PET-OMat-S (machine-learned potential) gives a neutral Sb-on-Al antisite (site 2 of 6) in monoclinic Al6P3As2Sb (Cm, No. 8) (72-site supercell, all Δμ = 0 relative to the elemental phases) a formation enthalpy of 2.3 eV.
LDA predicts that a neutral Ta-on-Sn antisite (site 2 of 2) in trigonal Sn2Ta2S7Se (P3m1, No. 156) (48-site supercell, all Δμ = 0 relative to the elemental phases) (remark: doubtful: it includes the strain energy of another functional's geometry) has a formation enthalpy of -1.3 eV.